Calculated properties

single Pt adatom at a type-A step edge (square microfacet) of Ir(111) by transition-state theory on PBEsol with r2SCAN+rVV10's prefactor (remark: the same calculation in r2SCAN+rVV10 missed its lab check on barriers) → edge-diffusion jump rate per path along the base of the step at 25 °C 0.0015 s⁻¹, edge-diffusion jump rate per path along the base of the step at 100 °C 1.9 s⁻¹, edge-diffusion jump rate per path along the base of the step at 250 °C 6300 s⁻¹, edge-diffusion jump rate per path along the base of the step at 400 °C 570000 s⁻¹
isolated Cu adatom at the B-type step (triangular microfacet) on Os(0001) by transition-state theory on r2SCAN+rVV10 (remark: this method missed its lab check on barriers) → edge-diffusion jump rate per path along the base of the step at 25 °C 5400 s⁻¹, edge-diffusion jump rate per path along the base of the step at 100 °C 280000 s⁻¹, edge-diffusion jump rate per path along the base of the step at 250 °C 2.5e+07 s⁻¹, edge-diffusion jump rate per path along the base of the step at 400 °C 3e+08 s⁻¹
single Ni adatom at a type-A step edge (square microfacet) of Rh(111) by transition-state theory on r2SCAN+rVV10 with PBEsol's prefactor (remark: this method missed its lab check on barriers; the slab's magnetism may be an artefact) → edge-diffusion jump rate per path along the base of the step at 25 °C 480 s⁻¹, edge-diffusion jump rate per path along the base of the step at 100 °C 52000 s⁻¹, edge-diffusion jump rate per path along the base of the step at 250 °C 1.1e+07 s⁻¹, edge-diffusion jump rate per path along the base of the step at 400 °C 2.1e+08 s⁻¹
single Co adatom at a type-A step edge (square microfacet) of Re(0001) by transition-state theory on r2SCAN+rVV10 (remark: this method missed its lab check on barriers; functionals disagree on its spin) → edge-diffusion jump rate per path along the base of the step at 25 °C 0.30 s⁻¹, edge-diffusion jump rate per path along the base of the step at 100 °C 140 s⁻¹, edge-diffusion jump rate per path along the base of the step at 250 °C 150000 s⁻¹, edge-diffusion jump rate per path along the base of the step at 400 °C 7.3e+06 s⁻¹
isolated Fe adatom at the B-type step (triangular microfacet) on Ag(111) by transition-state theory on r2SCAN+rVV10 (remark: this method missed its lab check on barriers) → edge-diffusion jump rate per path along the base of the step at 25 °C 440000 s⁻¹, edge-diffusion jump rate per path along the base of the step at 100 °C 1e+07 s⁻¹, edge-diffusion jump rate per path along the base of the step at 250 °C 3.6e+08 s⁻¹, edge-diffusion jump rate per path along the base of the step at 400 °C 2.6e+09 s⁻¹
lone copper adatom at a close-packed step on Cu(100) whose edge has ruthenium in every second site by transition-state theory on RPBE with PBEsol's prefactor (remark: the same calculation in r2SCAN+rVV10 missed its lab check on barriers; the added element's arrangement is assumed) → edge-diffusion jump rate per path along the base of the step at 25 °C 7.2e+07 s⁻¹, edge-diffusion jump rate per path along the base of the step at 100 °C 6.4e+08 s⁻¹, edge-diffusion jump rate per path along the base of the step at 250 °C 7.6e+09 s⁻¹, edge-diffusion jump rate per path along the base of the step at 400 °C 3e+10 s⁻¹